{"compound": "gaseous LaCp2(SiH3)", "method": "PBE0-D3(BJ)", "total dipole moment [D]": 5.97, "HOMO eigenvalue [eV]": -5.58, "computed E_LUMO − E_HOMO [eV]": 3.95, "zero-point vibrational energy [kJ/mol]": 498.8, "absolute entropy at 298 K (standard state) [J/(mol K)]": 498, "harmonic vibrational frequency of the most intense IR band [1/cm]": 2100}